| Crystal | Case | Method | Remark | Packing density with the lowest energy per molecule (out of 3.64, 4.55 and 5.21) [molecules/nm²] |
|---|---|---|---|---|
| clean copper (111) surface | ordered monolayer of the alkyne C6H10 (R-C≡CH → RCC* + ½ H2, R = butyl) | r²SCAN+rVV10 on rev-vdW-DF2 geometries | this kind of calculation missed its lab check | 3.64 |